When a S-on-P substitution (site 5 of 5) in Ga₂AlB₂P₅ [Cm] (dopant: S, 20%) is calculated with r²SCAN, the lattice constant a is 11.83 Å, the lattice constant b is 3.799 Å, the lattice constant c is 8.688 Å, the mean distance from the doped site to its 3 nearest neighbours is 2.071 Å and the change in volume per atom is 1.756 %.